Calculated properties

Formula, Symmetry, Case, Method, Remark, Result, measured
t-HfO2, -, "(001)-plane biaxial strain: -3.6%, cell clamped out of plane", MACE-MPA-0 (machine-learned potential), -, strain energy per atom 59.07 meV per atom; mean in-plane stress (negative in compression) -25.27 GPa, -
TaPO5, "C2/c, no. 15", -, DFT-HSE06, -, calculated VBM–CBM gap 5.2 eV, -
NiNbMo2, "Fm-3m, no. 225", -, DFT-r2SCAN, doubtful, ⟨vF⟩ 2.270 10⁵ m/s, -
CsVI3, P63/mmc, spins ferromagnetic, DFT-PBEsol, -, largest on-site spin moment 2.567 μB, "CsVI3 (CsNiCl3 type, P63/mmc): ordered moment = 1.64 μB (for V, neutron diffraction)"
corundum-type Ga2O3, -, ε_biax = +2.4% in the (0001) plane, GW (G0W0 from PBE), -, calculated VBM–CBM gap 4.1 eV, "unstrained Ga2O3 (α, corundum, R-3c): band gap = 5.1 eV"
Ga6AlP7, "R3m, no. 160", +3% strain applied along the [11-20] axis, DFT-PBE, -, mh* (harmonic average over directions) 0.233 m₀; strain energy per atom 7.072 meV per atom; uniaxial stress σ (positive in tension) 3.647 GPa, -
VNb2TaO8, "Pm, no. 6", "+2.25% shear, axes [010] and [100]", DFT-PBEsol, -, mean NN distance 1.966 Å; minimum first-shell distance around V 1.945 Å; longest V bond length in the first coordination shell 2.042 Å, -
Pd5CuSn2, "Pmm2, no. 25", -, PET-OMat-S (machine-learned potential), -, polycrystalline shear modulus in the Voigt-Reuss-Hill approximation 21.44 GPa; polycrystalline Young's modulus (Hill) 61.28 GPa, -